DFT results

With ωB97M-V/SMD//B3LYP-D4, we obtain for nucleophilic cleavage of the Si–O bond in Si(OH)3-OH by aqueous F⁻ (2 added explicit waters, c(etchant) = 1 mol/L, along the associative path) (remark: this method missed its lab check; the change with temperature is unreliable) an effective activation Gibbs energy at 80 °C (maximum rise above the lowest preceding minimum, reactants included) of 73.0 kJ mol⁻¹ and a base-10 logarithm of the per-bond Eyring rate in s⁻¹ at 80 °C and an etchant concentration of 1 mol L⁻¹ of 2.1.

Calculations on the aqueous cleavage of the Si-O bond of Si(CH2NH2)(OH)2-OSiH3 (a cluster model of a low-k film or a silane's monolayer) by F⁻ (3 further explicit waters, etchant at 1 mol/L, associative path) with ωB97M-V/SMD//B3LYP-D4 (remark: this method missed its lab check; the change with temperature is unreliable) yield an effective activation Gibbs energy at 80 °C (maximum rise above the lowest preceding minimum, reactants included) of 70.1 kJ mol⁻¹ and a base-10 logarithm of the per-bond Eyring rate in s⁻¹ at 80 °C and an etchant concentration of 1 mol L⁻¹ of 2.5.

Calculations on the aqueous hydrolysis of the silicon model compound Si(SiH3)(OH)2-SiH3 at the Si-Si bond (direct pathway with no adduct intermediate, in pure water, 2 extra water molecules treated explicitly) with ωB97M-V/SMD//B3LYP-D4 (remark: this method missed its lab check; the change with temperature is unreliable; a lower path may exist) yield an effective activation Gibbs energy at 80 °C (maximum rise above the lowest preceding minimum, reactants included) of 104.7 kJ mol⁻¹, a per-bond log10 TST rate (rate in s⁻¹) in water alone at T = 80 °C of -2.6, an effective activation Gibbs energy at 160 °C (maximum rise above the lowest preceding minimum, reactants included) of 117.5 kJ mol⁻¹ and a per-bond log10 TST rate (rate in s⁻¹) in water alone at T = 160 °C of -1.2.

With ωB97M-V/SMD//B3LYP-D4, we obtain for the oxidation of the Si-Si bond in the SiH3-SiH3 cluster (a model for silicon) by Cl2 in aqueous medium (extra explicit H2O: 3, etchant: 1 mol/L, mechanism: one-step oxidation) (remark: this method missed its lab check; the change with temperature is unreliable) an effective activation Gibbs energy at 80 °C (maximum rise above the lowest preceding minimum, reactants included) of 107.5 kJ mol⁻¹ and a base-10 logarithm of the per-bond Eyring rate in s⁻¹ at 80 °C and an etchant concentration of 1 mol L⁻¹ of -3.0.

With ωB97M-V/SMD//B3LYP-D4, we obtain for H3PO4-induced splitting of Cd(OH)(H2O)2-TeH (CdTe model cluster) at its Cd–Te bond under aqueous conditions (3 additional explicit waters, etchant concentration 1 mol/L, via initial coordination of the entering group to the metal) (remark: this method missed its lab check; the change with temperature is unreliable; the metal has fewer neighbors than in many solids, so may react far more easily than its film; the metal may hold too few waters; ωB97M-V's barriers on metals are below measured ones) an effective activation Gibbs energy at 80 °C (maximum rise above the lowest preceding minimum, reactants included) of 50.3 kJ mol⁻¹, a base-10 logarithm of the per-bond Eyring rate in s⁻¹ at 80 °C and an etchant concentration of 1 mol L⁻¹ of 5.4, an effective activation Gibbs energy at 160 °C (maximum rise above the lowest preceding minimum, reactants included) of 47.9 kJ mol⁻¹ and a base-10 logarithm of the per-bond Eyring rate in s⁻¹ at 160 °C and an etchant concentration of 1 mol L⁻¹ of 7.2.

Calculations on the aqueous cleavage of the Si-Si bond of SiH-Si at a corner of a ten-atom cage cut from silicon and capped with H, as on a (111) face (a cluster model of silicon) by water (helped by H3PO4) (3 added explicit waters, c(etchant) = 1 mol/L, along the associative path) with ωB97M-V/SMD//B3LYP-D4 (remark: this method missed its lab check; the change with temperature is unreliable) yield an effective activation Gibbs energy at 80 °C (maximum rise above the lowest preceding minimum, reactants included) of 168.6 kJ mol⁻¹, a base-10 logarithm of the per-bond Eyring rate in s⁻¹ at 80 °C and an etchant concentration of 1 mol L⁻¹ of -12.1, an effective activation Gibbs energy at 160 °C (maximum rise above the lowest preceding minimum, reactants included) of 183.3 kJ mol⁻¹ and a base-10 logarithm of the per-bond Eyring rate in s⁻¹ at 160 °C and an etchant concentration of 1 mol L⁻¹ of -9.1.

With ωB97M-V/SMD//B3LYP-D4, we obtain for F⁻-induced Ge-Si bond rupture with NH4⁺ present in the Ge(SiH3)3-SiH3 cluster model of SiGe in aqueous media (direct mechanism with no adduct intermediate, 3 additional explicit waters, preformed etchant complex at 1 mol/L) (remark: this method missed its lab check; the change with temperature is unreliable; a lower path may exist; ωB97M-V's barriers for Ge and SiGe are far above those from measured etch rates) an effective activation Gibbs energy at 80 °C (maximum rise above the lowest preceding minimum, reactants included) of 199.8 kJ mol⁻¹ and a log10(k_Eyring/s⁻¹) per bond at 80 °C with 1 mol/L pre-associated etchant of -16.7.

With ωB97M-V/SMD//B3LYP-D4, we obtain for the aqueous cleavage of the Si-N bond of Si(NHSiH3)F2-NHSiH3 (a cluster model of silicon nitride) by H3PO4 with H3O⁺ (3 further explicit waters, etchant at 1 mol/L, its parts already together, associative path) (remark: this method missed its lab check; the change with temperature is unreliable; ωB97M-V's Si-N barriers are far below those from measured etch rates) an effective activation Gibbs energy at 80 °C (maximum rise above the lowest preceding minimum, reactants included) of 61.2 kJ mol⁻¹, a log10(k_Eyring/s⁻¹) per bond at 80 °C with 1 mol/L pre-associated etchant of 3.8, an effective activation Gibbs energy at 160 °C (maximum rise above the lowest preceding minimum, reactants included) of 76.5 kJ mol⁻¹ and a log10(k_Eyring/s⁻¹) per bond at 160 °C with 1 mol/L pre-associated etchant of 3.7.

With ωB97M-V/SMD//B3LYP-D4, we obtain for the aqueous cleavage of the Si-O bond of Si(OH)3-OH by acid hydrolysis with H3O⁺ (1 further explicit water, etchant at 1 mol/L, associative path) (remark: this method missed its lab check; the change with temperature is unreliable; with so few waters the barrier may be far off) an effective activation Gibbs energy at 80 °C (maximum rise above the lowest preceding minimum, reactants included) of 64.1 kJ mol⁻¹, a base-10 logarithm of the per-bond Eyring rate in s⁻¹ at 80 °C and an etchant concentration of 1 mol L⁻¹ of 3.4, an effective activation Gibbs energy at 160 °C (maximum rise above the lowest preceding minimum, reactants included) of 76.1 kJ mol⁻¹ and a base-10 logarithm of the per-bond Eyring rate in s⁻¹ at 160 °C and an etchant concentration of 1 mol L⁻¹ of 3.8.

With ωB97M-V/SMD//B3LYP-D4, we obtain for the aqueous cleavage of the Ta-O bond of TaO(OH)2-OTaO(OH)2 (a cluster model of Ta2O5) by oxalic acid (3 further explicit waters, etchant at 1 mol/L, a path on which the metal first binds the new group) (remark: this method missed its lab check; the change with temperature is unreliable; the metal has fewer neighbors than in many solids, so may react far more easily than its film; the metal may hold too few waters; ωB97M-V's barriers on metals are below measured ones; forms with a further bridge, which can be much lower, were left out) an effective activation Gibbs energy at 80 °C (maximum rise above the lowest preceding minimum, reactants included) of 62.2 kJ mol⁻¹ and a base-10 logarithm of the per-bond Eyring rate in s⁻¹ at 80 °C and an etchant concentration of 1 mol L⁻¹ of 3.7.

Calculations on the aqueous cleavage of the Si-Si bond of SiF3-Si(OH)3 (a cluster model of silicon) by F⁻ (3 further explicit waters, etchant at 1 mol/L, associative path) with ωB97M-V/SMD//B3LYP-D4 (remark: this method missed its lab check; the change with temperature is unreliable) yield an effective activation Gibbs energy at 80 °C (maximum rise above the lowest preceding minimum, reactants included) of 90.9 kJ mol⁻¹ and a base-10 logarithm of the per-bond Eyring rate in s⁻¹ at 80 °C and an etchant concentration of 1 mol L⁻¹ of -0.6.

With ωB97M-V/SMD//B3LYP-D4, we obtain for the aqueous PAA + HF oxidation of the Si–Ge bond of SiH(GeH3)(OH)–GeH3, a SiGe cluster model (3 extra waters included explicitly, relative to the preassociated etchant at 1 M, multistep oxidation path) (remark: this method missed its lab check; the change with temperature is unreliable; ωB97M-V's barriers for Ge and SiGe are far above those from measured etch rates) an effective activation Gibbs energy at 80 °C (maximum rise above the lowest preceding minimum, reactants included) of 92.7 kJ mol⁻¹ and a log10(k_Eyring/s⁻¹) per bond at 80 °C with 1 mol/L pre-associated etchant of -0.8.

Calculations on the aqueous cleavage of the In-O bond of In(OH)2(H2O)-OSi(OH)3 (a cluster model of a silicate of In) by HF2⁻ (3 further explicit waters, etchant at 1 mol/L, a path on which the metal first binds the new group) with ωB97M-V/SMD//B3LYP-D4 (remark: this method missed its lab check; the change with temperature is unreliable; the metal has fewer neighbors than in many solids, so may react far more easily than its film; the metal may hold too few waters; ωB97M-V's barriers on metals are below measured ones; forms with a further bridge, which can be much lower, were left out) yield an effective activation Gibbs energy at 80 °C (maximum rise above the lowest preceding minimum, reactants included) of 36.4 kJ mol⁻¹ and a base-10 logarithm of the per-bond Eyring rate in s⁻¹ at 80 °C and an etchant concentration of 1 mol L⁻¹ of 7.5.

With ωB97M-V/SMD//B3LYP-D4, we obtain for the aqueous cleavage of the Si-O bond of Si(CH3)2-O in the ring Si(CH3)2O(SiH2O) (a cluster model of a low-k organosilicate) by HF2⁻ (3 added explicit waters, c(etchant) = 1 mol/L, along the associative path) (remark: this method missed its lab check; the change with temperature is unreliable) an effective activation Gibbs energy at 80 °C (maximum rise above the lowest preceding minimum, reactants included) of 42.3 kJ mol⁻¹ and a base-10 logarithm of the per-bond Eyring rate in s⁻¹ at 80 °C and an etchant concentration of 1 mol L⁻¹ of 6.6.

With ωB97M-V/SMD//B3LYP-D4, we obtain for the aqueous cleavage of the Si-N bond of Si(SiH3)3-NHSiH3 (a cluster model of silicon-rich nitride) by acid hydrolysis with H3O⁺ (3 added explicit waters, c(etchant) = 1 mol/L, along the associative path) (remark: this method missed its lab check; the change with temperature is unreliable; rough, as its top isn't a saddle; ωB97M-V's Si-N barriers are far below those from measured etch rates) an effective activation Gibbs energy at 80 °C (maximum rise above the lowest preceding minimum, reactants included) of 48.6 kJ mol⁻¹, a base-10 logarithm of the per-bond Eyring rate in s⁻¹ at 80 °C and an etchant concentration of 1 mol L⁻¹ of 5.7, an effective activation Gibbs energy at 160 °C (maximum rise above the lowest preceding minimum, reactants included) of 61.2 kJ mol⁻¹ and a base-10 logarithm of the per-bond Eyring rate in s⁻¹ at 160 °C and an etchant concentration of 1 mol L⁻¹ of 5.6.

Calculations on Ta-O bond breaking by OH⁻(aq) in Ta2O5 modeled as a TaO(OH)2-OTaO(OH)2 cluster (6 extra explicit H2O, [etchant] = 1 M, hydrolysis pathway) with ωB97M-V/SMD//B3LYP-D4 (remark: this method missed its lab check; the change with temperature is unreliable; the metal has fewer neighbors than in many solids, so may react far more easily than its film; the metal may hold too few waters; ωB97M-V's barriers on metals are below measured ones; forms with a further bridge, which can be much lower, were left out) yield an effective activation Gibbs energy at 80 °C (maximum rise above the lowest preceding minimum, reactants included) of 59.3 kJ mol⁻¹ and a base-10 logarithm of the per-bond Eyring rate in s⁻¹ at 80 °C and an etchant concentration of 1 mol L⁻¹ of 4.1.

Calculations on the oxidation of the Si–H bond in the silicon cluster model SiH(SiH3)2–H by HO2⁻ in aqueous solution (no additional explicit water molecules, 1 M etchant, stepwise oxidation) with ωB97M-V/SMD//B3LYP-D4 (remark: this method missed its lab check; the change with temperature is unreliable; probably too high, as this functional overestimates saddles with a long O-O bond; with so few waters the barrier may be far off) yield an effective activation Gibbs energy at 80 °C (maximum rise above the lowest preceding minimum, reactants included) of 64.0 kJ mol⁻¹ and a base-10 logarithm of the per-bond Eyring rate in s⁻¹ at 80 °C and an etchant concentration of 1 mol L⁻¹ of 3.4.

With ωB97M-V/SMD//B3LYP-D4, we obtain for the aqueous cleavage of the In-N bond of InCl2(H2O)-NHIn(OH)2(H2O) (a cluster model of InN) by OH⁻ (3 further explicit waters, etchant at 1 mol/L, hydrolysis) (remark: this method missed its lab check; the change with temperature is unreliable; the metal has fewer neighbors than in many solids, so may react far more easily than its film; the metal may hold too few waters; ωB97M-V's barriers on metals are below measured ones; forms with a further bridge, which can be much lower, were left out) an effective activation Gibbs energy at 80 °C (maximum rise above the lowest preceding minimum, reactants included) of 58.8 kJ mol⁻¹ and a base-10 logarithm of the per-bond Eyring rate in s⁻¹ at 80 °C and an etchant concentration of 1 mol L⁻¹ of 4.2.

With ωB97M-V/SMD//B3LYP-D4, we obtain for the aqueous cleavage of the Si-O bond of Si(OH)3-OC(O)CH3 (a cluster model of deposited SiO2) by F⁻ (3 added explicit waters, c(etchant) = 1 mol/L, along the associative path) (remark: this method missed its lab check; the change with temperature is unreliable) an effective activation Gibbs energy at 80 °C (maximum rise above the lowest preceding minimum, reactants included) of 38.1 kJ mol⁻¹ and a base-10 logarithm of the per-bond Eyring rate in s⁻¹ at 80 °C and an etchant concentration of 1 mol L⁻¹ of 7.2.

With ωB97M-V/SMD//B3LYP-D4, we obtain for the aqueous oxidation of the Ge-Ge bond of GeH3-GeH3 (a cluster model of germanium) by peracetic acid with HF (one-step oxidation mechanism, with 3 additional explicit waters, etchant as a preformed complex at 1 M) (remark: this method missed its lab check; the change with temperature is unreliable; B3LYP-D4 and ωB97M-V disagree, so the saddle may be misplaced; probably too high, as this functional overestimates saddles with a long O-O bond; ωB97M-V's barriers for Ge and SiGe are far above those from measured etch rates) an effective activation Gibbs energy at 80 °C (maximum rise above the lowest preceding minimum, reactants included) of 169.0 kJ mol⁻¹ and a log10(k_Eyring/s⁻¹) per bond at 80 °C with 1 mol/L pre-associated etchant of -12.1.

With ωB97M-V/SMD//B3LYP-D4, we obtain for the oxidation by aqueous H2O2 plus HCl of the Si-Si back bond of SiHF-Si on an edge of an H-capped Si10 cluster ((100) model) (one-step oxidation mechanism, with 3 additional explicit waters, etchant as a preformed complex at 1 M) (remark: this method missed its lab check; the change with temperature is unreliable) an effective activation Gibbs energy at 80 °C (maximum rise above the lowest preceding minimum, reactants included) of 96.3 kJ mol⁻¹ and a log10(k_Eyring/s⁻¹) per bond at 80 °C with 1 mol/L pre-associated etchant of -1.4.

With ωB97M-V/SMD//B3LYP-D4, we obtain for the aqueous cleavage of the Ge-O bond of Ge(OH)3-OSiH3 (a cluster model of SiGe's oxide) by acid hydrolysis with H3O⁺ (1 further explicit water, etchant at 1 mol/L, associative path) (remark: this method missed its lab check; the change with temperature is unreliable; with so few waters the barrier may be far off) an effective activation Gibbs energy at 80 °C (maximum rise above the lowest preceding minimum, reactants included) of 67.5 kJ mol⁻¹, a base-10 logarithm of the per-bond Eyring rate in s⁻¹ at 80 °C and an etchant concentration of 1 mol L⁻¹ of 2.9, an effective activation Gibbs energy at 160 °C (maximum rise above the lowest preceding minimum, reactants included) of 81.5 kJ mol⁻¹ and a base-10 logarithm of the per-bond Eyring rate in s⁻¹ at 160 °C and an etchant concentration of 1 mol L⁻¹ of 3.1.

With ωB97M-V/SMD//B3LYP-D4, we obtain for the aqueous cleavage of the Mo-O bond of MoO2(OH)-OMoO2OH (a cluster model of MoO3) by H3PO4 (no further explicit waters, etchant at 1 mol/L, a path on which the metal first binds the new group) (remark: this method missed its lab check; the change with temperature is unreliable; the metal has fewer neighbors than in many solids, so may react far more easily than its film; the metal may hold too few waters; ωB97M-V's barriers on metals are below measured ones; forms with a further bridge, which can be much lower, were left out) an effective activation Gibbs energy at 80 °C (maximum rise above the lowest preceding minimum, reactants included) of 39.4 kJ mol⁻¹, a base-10 logarithm of the per-bond Eyring rate in s⁻¹ at 80 °C and an etchant concentration of 1 mol L⁻¹ of 7.0, an effective activation Gibbs energy at 160 °C (maximum rise above the lowest preceding minimum, reactants included) of 54.9 kJ mol⁻¹ and a base-10 logarithm of the per-bond Eyring rate in s⁻¹ at 160 °C and an etchant concentration of 1 mol L⁻¹ of 6.3.

With ωB97M-V/SMD//B3LYP-D4, we obtain for the aqueous oxidation of the Si-H bond of SiH(CH3)2-H (a cluster model of hydrogen-rich SiC or SiCO) by peracetic acid (extra explicit H2O: 3, etchant: 1 mol/L, mechanism: one-step oxidation) (remark: this method missed its lab check; the change with temperature is unreliable; B3LYP-D4 and ωB97M-V disagree, so the saddle may be misplaced; probably too high, as this functional overestimates saddles with a long O-O bond) an effective activation Gibbs energy at 80 °C (maximum rise above the lowest preceding minimum, reactants included) of 145.1 kJ mol⁻¹ and a base-10 logarithm of the per-bond Eyring rate in s⁻¹ at 80 °C and an etchant concentration of 1 mol L⁻¹ of -8.6.

Calculations on aqueous HF + H3O⁺ attack on the Ge-H bond of the SiGe model cluster Ge(SiH3)3-H (direct mechanism with no adduct intermediate, 3 additional explicit waters, preformed etchant complex at 1 mol/L) with ωB97M-V/SMD//B3LYP-D4 (remark: this method missed its lab check; the change with temperature is unreliable; ωB97M-V's barriers for Ge and SiGe are far above those from measured etch rates) yield an effective activation Gibbs energy at 80 °C (maximum rise above the lowest preceding minimum, reactants included) of 150.8 kJ mol⁻¹ and a log10(k_Eyring/s⁻¹) per bond at 80 °C with 1 mol/L pre-associated etchant of -9.4.

Calculations on the reaction of the silicon oxynitride model cluster Si(OSiH3)2(NH2)-OSiH3 with aqueous OH⁻ to break the Si–O bond (3 added explicit waters, c(etchant) = 1 mol/L, along the associative path) with ωB97M-V/SMD//B3LYP-D4 (remark: this method missed its lab check; the change with temperature is unreliable; probably overstates the barrier, as another protonated group would leave first) yield a maximum Gibbs energy rise from the reactants or any on- or off-path minimum to a later transition state at 80 °C of 56.9 kJ mol⁻¹.

Calculations on the wet chemical oxidation of the Cd-Se bond in CdSe (cluster model Cd(OH)(H2O)2-SeH) by aqueous Br2 (with 3 extra water molecules treated explicitly, 1 mol L⁻¹ etchant, oxidation via a multistep mechanism) with ωB97M-V/SMD//B3LYP-D4 (remark: this method missed its lab check; the change with temperature is unreliable; rough, as its top isn't a saddle; the metal has fewer neighbors than in many solids, so may react far more easily than its film; the metal may hold too few waters; ωB97M-V's barriers on metals are below measured ones) yield an effective activation Gibbs energy at 80 °C (maximum rise above the lowest preceding minimum, reactants included) of 24.2 kJ mol⁻¹ and a base-10 logarithm of the per-bond Eyring rate in s⁻¹ at 80 °C and an etchant concentration of 1 mol L⁻¹ of 9.3.

Calculations on the wet chemical oxidation of the Si-Ge bond in SiGe (cluster model Si(GeH3)(OH)2-GeH3) by aqueous H2O2 (with 6 extra water molecules treated explicitly, 1 mol L⁻¹ etchant, oxidation via a multistep mechanism) with ωB97M-V/SMD//B3LYP-D4 (remark: this method missed its lab check; the change with temperature is unreliable; ωB97M-V's barriers for Ge and SiGe are far above those from measured etch rates) yield an effective activation Gibbs energy at 80 °C (maximum rise above the lowest preceding minimum, reactants included) of 93.3 kJ mol⁻¹ and a base-10 logarithm of the per-bond Eyring rate in s⁻¹ at 80 °C and an etchant concentration of 1 mol L⁻¹ of -0.9.

With ωB97M-V/SMD//B3LYP-D4, we obtain for the aqueous cleavage of the Si-Si bond of SiH2(SiH3)-SiH3 (a cluster model of silicon) by HF (6 further explicit waters, etchant at 1 mol/L, associative path) (remark: this method missed its lab check; the change with temperature is unreliable) an effective activation Gibbs energy at 80 °C (maximum rise above the lowest preceding minimum, reactants included) of 113.3 kJ mol⁻¹ and a base-10 logarithm of the per-bond Eyring rate in s⁻¹ at 80 °C and an etchant concentration of 1 mol L⁻¹ of -3.9.

Calculations on Si–H oxidation in Si(SiH3)3–H (Si cluster model) by H2O2(aq) (+1 explicit H2O, [etchant] = 1 M, multi-step oxidation mechanism) with ωB97M-V/SMD//B3LYP-D4 (remark: this method missed its lab check; the change with temperature is unreliable) yield an effective activation Gibbs energy at 80 °C (maximum rise above the lowest preceding minimum, reactants included) of 166.9 kJ mol⁻¹ and a base-10 logarithm of the per-bond Eyring rate in s⁻¹ at 80 °C and an etchant concentration of 1 mol L⁻¹ of -11.8.

With ωB97M-V/SMD//B3LYP-D4, we obtain for the Si(SiH3)3–Cl + HF reaction in water (Si–Cl cleavage, cluster model of Si following a halogen etch) (3 added explicit waters, c(etchant) = 1 mol/L, along the associative path) (remark: this method missed its lab check; the change with temperature is unreliable; a lower path may exist) an effective activation Gibbs energy at 80 °C (maximum rise above the lowest preceding minimum, reactants included) of 35.4 kJ mol⁻¹ and a base-10 logarithm of the per-bond Eyring rate in s⁻¹ at 80 °C and an etchant concentration of 1 mol L⁻¹ of 7.6.

Calculations on the Al-N bond-breaking step in wet etching of AlN (modeled by the Al(OH)2(H2O)-NH2 cluster) by liquid water (hydrolytic cleavage in neat water with 3 additional explicit waters) with ωB97M-V/SMD//B3LYP-D4 (remark: this method missed its lab check; the change with temperature is unreliable; the metal has fewer neighbors than in many solids, so may react far more easily than its film; the metal may hold too few waters; ωB97M-V's barriers on metals are below measured ones) yield an effective activation Gibbs energy at 80 °C (maximum rise above the lowest preceding minimum, reactants included) of 42.8 kJ mol⁻¹, a per-bond log10 TST rate (rate in s⁻¹) in water alone at T = 80 °C of 6.5, an effective activation Gibbs energy at 160 °C (maximum rise above the lowest preceding minimum, reactants included) of 55.4 kJ mol⁻¹ and a per-bond log10 TST rate (rate in s⁻¹) in water alone at T = 160 °C of 6.3.